| Crystal | Space group | Method | Result |
|---|---|---|---|
| Zn3Au4Pd | I4/mmm | r²SCAN | Au NQCC (absolute value) 108 MHz; highest ν_NQR(Au) 54.2 MHz |
| NiCoY6 | Pmc21 | r²SCAN | Ni NQCC (absolute value) 27.6 MHz; highest ν_NQR(Ni) 14.2 MHz |
| AuCu6Pd | P-6m2 | r²SCAN | Au NQCC (absolute value) 57.8 MHz; highest ν_NQR(Au) 28.9 MHz |
| Sr2Pt4AuSb3 | P-4m2 | r²SCAN | Au NQCC (absolute value) 124 MHz; highest ν_NQR(Au) 62.0 MHz |
| SnAuGdTe3 | Cmcm | r2SCAN+rVV10 | Au NQCC (absolute value) 59.1 MHz; highest ν_NQR(Au) 30.8 MHz |
| Rh14MnMo | P4/mmm | r²SCAN | Mn NQCC (absolute value) 6.20 MHz; highest ν_NQR(Mn) 1.86 MHz |
| IrRuW2 | Pmma | r²SCAN | Ir NQCC (absolute value) 32.9 MHz; highest ν_NQR(Ir) 16.7 MHz |
| Al3Cu2IrSc3 | P-62m | r²SCAN | Ir NQCC (absolute value) 351 MHz; highest ν_NQR(Ir) 175 MHz |
| PuHgRbSe3 | Cmcm | r2SCAN+rVV10 | Hg NQCC (absolute value) 183 MHz; highest ν_NQR(Hg) 93.0 MHz |
| Ga3IrLa3Si2 | P-62m | r²SCAN | Ir NQCC (absolute value) 74.8 MHz; highest ν_NQR(Ir) 37.4 MHz |
| AlIr2Hf2 | Immm | r²SCAN | Ir NQCC (absolute value) 431 MHz; highest ν_NQR(Ir) 246 MHz |
| Al2Pt4MnMg | R-3m | r²SCAN | Mn NQCC (absolute value) 0.520 MHz; highest ν_NQR(Mn) 0.156 MHz |
| RhHgLiF6 | P-31c | r²SCAN | Hg NQCC (absolute value) 46.1 MHz; highest ν_NQR(Hg) 23.1 MHz |
| IrRu2La6 | C2/m | r²SCAN | Ir NQCC (absolute value) 572 MHz; highest ν_NQR(Ir) 320 MHz |
| AlZnAu2Ca | I-4m2 | r²SCAN | Au NQCC (absolute value) 186 MHz; highest ν_NQR(Au) 96.9 MHz |
| CaIrF6·2H2O | P21/c | r²SCAN | Ir NQCC (absolute value) 851 MHz; highest ν_NQR(Ir) 425 MHz |